When MnSb3 (Im-3, no. 204) is calculated with r2SCAN+rVV10, the absolute local spin moment on Mn including SOC is 3.69 μB.
We ran r2SCAN+U on Sr2FePaO6 (Fm-3m, no. 225) and found that its absolute local spin moment on Fe including SOC is 4.00 μB.
We ran r2SCAN+U on UVF6 (Fm-3m, no. 225) and found that its absolute local spin moment on U including SOC is 1.62 μB, its absolute local spin moment on V including SOC is 2.24 μB and its total spin moment (SOC included) is 4.90 μB per formula unit.
When Co3Pt (I4/mmm, no. 139) is calculated with r²SCAN, the absolute local spin moment on Co including SOC is 2.08 μB, the absolute local spin moment on Pt including SOC is 0.36 μB and the total spin moment (SOC included) is 6.24 μB per formula unit.